DFT results

Al7GaN8 (Cm), Al-site Be, an ordered alloy, on the 4b site with 4 N neighbours at a mean 1.89 Å
functional: r2SCAN with HSE06 band edges
remark: a further charge may be stable; this method missed its lab check
most positive thermodynamically stable charge state: 0.00 e
lowest stable charge state: -1 e